First-principles data

monoclinic TiMoSi$_{4}$ (001) (C2/m) (21.2 Å thin film) was studied in DFT-PBEsol, where its density of states within about 0.2 eV of the Fermi level equals 0.532 states/eV per atom.